Simulation summary

Sc7Pd3H5 [P63mc] by r2SCAN meta-GGA (remark: the magnetic order is undecided) -> net magnetic moment μ 0.08 μB/atom
V₂Mn₃Ge [Cmmm] by r2SCAN meta-GGA -> net magnetic moment μ 0.83 μB/atom